[r²SCAN] Ag4SrSb2 (R-3m), isolated Mn impurity (remark: it replaces Ag): solution energy at the solubility limit = 0.59 eV, solute-induced volume change = -1.8 Å³ per solute atom, magnetic moment of the solute atom = 4.3 μ_B
[r²SCAN] Ti4GeSi3 (P21/m), dilute As solute (remark: it replaces Ge): solution energy at the solubility limit = 0.65 eV, solute-induced volume change = -0.3 Å³ per solute atom
[r²SCAN] MnP-type PtSi, isolated Cr impurity (remark: it replaces Pt): solution energy at the solubility limit = -0.08 eV, solute-induced volume change = -3.7 Å³ per solute atom, magnetic moment of the solute atom = 1.8 μ_B
[r²SCAN] Ru5TaZr2Si2 (P4/mbm), isolated Ni impurity (remark: it replaces Ru): solution energy at the solubility limit = 0.13 eV, solute-induced volume change = -3.2 Å³ per solute atom, magnetic moment of the solute atom = 0.4 μ_B
[r²SCAN] Zr3Te (I-4), isolated Ga impurity (remark: it replaces Te): solution energy at the solubility limit = -0.20 eV, solute-induced volume change = -5.1 Å³ per solute atom
[r²SCAN] V2C (P-3m1), isolated Cu impurity (remark: it replaces V): solution energy at the solubility limit = 2.37 eV, solute-induced volume change = -0.1 Å³ per solute atom
[r²SCAN] D019 PtCo3 (P6_3/mmc), isolated Ta impurity (remark: it replaces Co): solution energy at the solubility limit = 1.15 eV, solute-induced volume change = 7.0 Å³ per solute atom, magnetic moment of the solute atom = -0.4 μ_B
[r²SCAN] Cu2Y (Imma), isolated Mn impurity (remark: it replaces Cu): solution energy at the solubility limit = 0.49 eV, solute-induced volume change = 4.5 Å³ per solute atom, magnetic moment of the solute atom = 3.8 μ_B
[r²SCAN] CaPdIn (Pnma), dilute Sb solute (remark: it replaces In): solution energy at the solubility limit = 0.48 eV, solute-induced volume change = 0.3 Å³ per solute atom
[r²SCAN] DyTiGe (P4/nmm), dilute Ni solute (remark: it replaces Ge): solution energy at the solubility limit = 0.71 eV, solute-induced volume change = -3.3 Å³ per solute atom
[r²SCAN] hexagonal Ti5Si3, isolated Al impurity (remark: it replaces Si): solution energy at the solubility limit = 0.21 eV, solute-induced volume change = 3.9 Å³ per solute atom
[r²SCAN] hexagonal Mn3Ge (P63/mmc), dilute P solute (remark: it replaces Ge): solution energy at the solubility limit = 1.07 eV, solute-induced volume change = -3.3 Å³ per solute atom
[r²SCAN] GaZrPt2 (Cmcm), isolated Al impurity (remark: it replaces Ga): solution energy at the solubility limit = 0.27 eV, solute-induced volume change = -0.5 Å³ per solute atom
[r²SCAN] TaB (Cmcm), dilute Co solute (remark: it replaces B): solution energy at the solubility limit = 1.18 eV, solute-induced volume change = 7.0 Å³ per solute atom
[r²SCAN] rutile-type RuO2, isolated Pd impurity (remark: it replaces Ru): solution energy at the solubility limit = 0.54 eV, solute-induced volume change = 0.9 Å³ per solute atom, magnetic moment of the solute atom = 0.1 μ_B
[r²SCAN] NbPd2 (Immm), dilute Mn solute (remark: it replaces Nb): solution energy at the solubility limit = 0.57 eV, solute-induced volume change = -2.0 Å³ per solute atom, magnetic moment of the solute atom = 4.0 μ_B